{"compound": "Ta2NbMo3", "space_group": "P4/mmm", "system": "(110) surface, 4.5 Å film", "method": "r2SCAN meta-GGA", "surface energy σ [J m⁻²]": 2.87}
{"compound": "Pd₂AuZn₆(101̄0) surface", "space_group": "#189", "system": "6.4 Å film", "method": "PET-OMAD-S (machine-learned potential)", "surface energy σ [J m⁻²]": 1.29}
{"compound": "rocksalt AmP(110) surface", "system": "8.0 Å film", "method": "r2SCAN meta-GGA", "surface energy σ [J m⁻²]": 1.30}
{"compound": "Pb3S2Se", "space_group": "Immm", "system": "(100) surface, 6.3 Å film", "method": "PET-OMat-S (machine-learned potential)", "surface energy σ [J m⁻²]": 0.55}
{"compound": "Al₂GeTe(110) surface", "space_group": "#122", "system": "14.8 Å film", "method": "DFT (PBEsol)", "surface energy σ [J m⁻²]": 0.66}
{"compound": "Y2Pt2Sn", "space_group": "P4/mbm", "system": "(100) surface, 3.8 Å film", "method": "HISS+SOC", "remark": "doubtful: it includes the strain energy of another functional's geometry", "surface energy σ [J m⁻²]": 1.47}
{"compound": "Cu2SiSe4", "space_group": "I-42m", "system": "(101) surface, 18.9 Å film", "method": "r2SCAN+SOC", "remark": "doubtful: it includes the strain energy of another functional's geometry", "surface energy σ [J m⁻²]": 0.31}
{"compound": "Y3CuAl3Ge2", "space_group": "P-62m", "system": "(10-10) surface, 6.0 Å film", "method": "HSE06 hybrid DFT", "remark": "doubtful: it includes the strain energy of another functional's geometry", "surface energy σ [J m⁻²]": 1.18}
{"compound": "CoNi₂Sn₄(110) surface", "space_group": "#12", "system": "11.3 Å film", "method": "r2SCAN meta-GGA", "surface energy σ [J m⁻²]": 1.23}
{"compound": "BaCoTe2O8", "space_group": "C2/m", "system": "(100) surface, 12.7 Å film", "method": "DFT (PBEsol)", "surface energy σ [J m⁻²]": 0.20}
{"compound": "LaCoGeN(100) surface", "space_group": "#129", "system": "9.6 Å film", "method": "MACE-MPA-0 (machine-learned potential)", "surface energy σ [J m⁻²]": 1.36}
{"compound": "BaAg2Sb2", "space_group": "P4/nmm", "system": "(110) surface, 9.5 Å film", "method": "SevenNet-0 (machine-learned potential)", "surface energy σ [J m⁻²]": 0.34}
{"compound": "La2AsSe", "space_group": "P4/mmm", "system": "(110) surface, 12.1 Å film", "method": "optB88-vdW", "remark": "doubtful: it includes the strain energy of another functional's geometry", "surface energy σ [J m⁻²]": 0.71}
{"compound": "LiO", "space_group": "P-6m2", "system": "(11-20) surface, 6.2 Å film", "method": "r2SCAN meta-GGA", "surface energy σ [J m⁻²]": 1.02}
{"compound": "ZnSb2", "space_group": "P21/c", "system": "(001) surface, 8.6 Å film", "method": "MACE-MPA-0 (machine-learned potential)", "surface energy σ [J m⁻²]": 0.40}
{"compound": "Co₄CuSe₈(001) surface", "space_group": "#216", "system": "14.6 Å film", "method": "DFT (PBEsol)", "surface energy σ [J m⁻²]": 0.42}